Calculated properties

At the r²SCAN+rVV10 level, one copper atom on an unsupported 1H-WS<sub>2</sub> monolayer with two neighbouring columns of sulfur removed (at the transition state for passing through) shows a ΔE<sub>def</sub>(sheet) of 1.68 eV. According to r²SCAN+rVV10, one Cu atom on free-standing graphene with a divacancy whose 4 rim atoms are replaced by N and O in turn (at the transition state for passing through) has a ΔE<sub>def</sub>(sheet) of 0.47 eV. According to r²SCAN+rVV10, lone cobalt atom on a free-standing one-layer 1T-PtSe<sub>2</sub> membrane with two Se vacancies, one in each face and as near each other as possible (at the transition state for passing through) has a ΔE<sub>def</sub>(sheet) of 0.72 eV. According to rev-vdW-DF2, Re adatom on a free-standing 1H-TaS<sub>2</sub> monolayer containing a single top-layer S vacancy (at the transition state for passing through) has a ΔE<sub>def</sub>(sheet) of 3.73 eV. At the r²SCAN+rVV10 level, one Bi atom on unsupported monolayer 1H-MoS<sub>2</sub> with a 21.8° tilt boundary of pentagon-heptagon pairs, Mo-Mo bonded (at the transition state for passing through) shows a ΔE<sub>def</sub>(sheet) of 3.47 eV. At the r²SCAN+rVV10 level, Na single atom + V_Se(top) in free-standing 1T-PtSe<sub>2</sub> monolayer (at the transition state for passing through) shows a ΔE<sub>def</sub>(sheet) of 3.65 eV. At the r²SCAN+rVV10 level, one Ir atom on defect-free freestanding single-layer 1T-PtSe<sub>2</sub> (at the transition state for passing through) shows a ΔE<sub>def</sub>(sheet) of 5.73 eV. According to r²SCAN+rVV10, one Ne atom on free-standing graphene with a ten-atom hole (two fused rings) whose 8 rim atoms each carry one H (at the transition state for passing through) has an energy cost of deforming the sheet of 0.04 eV and a total magnetic moment of 0.00 μ_B. According to r²SCAN+rVV10, one Ir atom on free-standing pristine monolayer 1H-MoS2 (at the transition state for passing through) has a ΔE<sub>def</sub>(sheet) of 7.39 eV. At the r²SCAN+rVV10 level, one Nb atom on defect-free freestanding single-layer 1T-ZrS<sub>2</sub> (at the transition state for passing through) shows a ΔE<sub>def</sub>(sheet) of 6.37 eV. At the r²SCAN+rVV10 level, one chromium atom on an unsupported 1H-MoSe<sub>2</sub> monolayer with two neighbouring columns of selenium removed (at the transition state for passing through) shows a ΔE<sub>def</sub>(sheet) of 1.23 eV. At the r²SCAN+rVV10 level, one lithium atom on an unsupported 1H-WS<sub>2</sub> monolayer with two neighbouring columns of sulfur removed (at the transition state for passing through) (remark: the top is a crossing of two electronic states) shows a ΔE<sub>def</sub>(sheet) of 1.75 eV. According to rev-vdW-DF2, single Ta adatom on a free-standing pristine 1H-NbS<sub>2</sub> monolayer (at the transition state for passing through) has a ΔE<sub>def</sub>(sheet) of 6.33 eV. According to r²SCAN+rVV10, one tin atom on a free-standing, defect-free hexagonal BN monolayer (at the transition state for passing through) has a ΔE<sub>def</sub>(sheet) of 14.91 eV. According to r²SCAN+rVV10, lone nickel atom on a free-standing one-layer 1T-PtS<sub>2</sub> membrane with two S vacancies, one in each face and as near each other as possible (at the transition state for passing through) has a ΔE<sub>def</sub>(sheet) of 0.63 eV. At the r²SCAN+rVV10 level, one platinum atom on an unsupported 1H-MoS<sub>2</sub> monolayer with two neighbouring sulfur vacancies on the upper side (at the transition state for passing through) shows a ΔE<sub>def</sub>(sheet) of 4.85 eV. According to r²SCAN+rVV10, one Mn atom on free-standing monolayer 1H-WSe2 with two neighbouring empty Se columns (at the transition state for passing through) has a ΔE<sub>def</sub>(sheet) of 2.42 eV. According to rev-vdW-DF2, one Cd atom on free-standing monolayer 1H-TaS2 with one S vacancy in the upper face (at the transition state for passing through) has a ΔE<sub>def</sub>(sheet) of 4.30 eV. At the r²SCAN+rVV10 level, single Sb adatom on a free-standing pristine 1H-MoS<sub>2</sub> monolayer (at the transition state for passing through) shows a ΔE<sub>def</sub>(sheet) of 8.70 eV. At the r²SCAN+rVV10 level, a single W adatom on suspended single-layer 1H-MoS<sub>2</sub> containing one S vacancy in its upper face, at 2% biaxial tension (at the transition state for passing through) shows a ΔE<sub>def</sub>(sheet) of 6.69 eV. According to r²SCAN+rVV10, a single Ni adatom on suspended single-layer 1H-MoS<sub>2</sub> containing one S vacancy in its upper face, at 2% biaxial tension (at the transition state for passing through) has a ΔE<sub>def</sub>(sheet) of 2.49 eV. According to r²SCAN+rVV10, single Pd atom on freestanding GaS monolayer with one S vacancy in the top S layer (at the transition state for passing through) has a ΔE<sub>def</sub>(sheet) of 1.29 eV. At the r²SCAN+rVV10 level, a single Cu adatom on free-standing monolayer h-BN containing a B monovacancy with its 3 edge atoms substituted by O (at the transition state for passing through) shows a ΔE<sub>def</sub>(sheet) of 2.89 eV. At the r²SCAN+rVV10 level, single Au atom on freestanding monolayer 1H-WS<sub>2</sub> with an O_S substitutional defect in the upper face (at the transition state for passing through) shows a ΔE<sub>def</sub>(sheet) of 8.50 eV. According to r²SCAN+rVV10, single Mo atom on freestanding GaS monolayer with one S vacancy in the top S layer (at the transition state for passing through) has a ΔE<sub>def</sub>(sheet) of 2.92 eV. According to r²SCAN+rVV10, Cs adatom on a free-standing 1H-MoSe<sub>2</sub> monolayer containing a single top-layer Se vacancy (at the transition state for passing through) has a ΔE<sub>def</sub>(sheet) of 6.92 eV. According to r²SCAN+rVV10, Hf adatom on a free-standing 1H-WSe<sub>2</sub> monolayer containing a single top-layer Se vacancy (at the transition state for passing through) has a ΔE<sub>def</sub>(sheet) of 1.82 eV. According to r²SCAN+rVV10, one Na atom on free-standing monolayer 1H-WSe2 with a vacancy of one W and three of its Se neighbours (cut from the upper face) (at the transition state for passing through) has a ΔE<sub>def</sub>(sheet) of 1.14 eV. According to r²SCAN+rVV10, W adatom on free-standing single-layer hexagonal BN with a four-atom vacancy (one N plus its three nearest neighbours) and 6 O-substituted rim atoms (at the transition state for passing through) has a ΔE<sub>def</sub>(sheet) of 0.07 eV. According to rev-vdW-DF2, Ga adatom on a free-standing 1H-TaS<sub>2</sub> monolayer containing a single top-layer S vacancy (at the transition state for passing through) has a ΔE<sub>def</sub>(sheet) of 3.95 eV. According to r²SCAN+rVV10, lone magnesium atom on a free-standing one-layer 1T-SnS<sub>2</sub> membrane with two S vacancies, one in each face and as near each other as possible (at the transition state for passing through) has a ΔE<sub>def</sub>(sheet) of 1.66 eV. According to r²SCAN+rVV10, single Bi atom on freestanding GaS monolayer with one S vacancy in the top S layer (at the transition state for passing through) has a ΔE<sub>def</sub>(sheet) of 5.66 eV.